DFT results

With r²SCAN+rVV10, we obtain for the (010) surface of NiVTe2 (Pmna) an E_surf of 0.19 J m⁻².
With DFT-r2SCAN, we obtain for the (01-12) surface of ScSnO2 (R-3m) an E_surf of 0.81 J m⁻².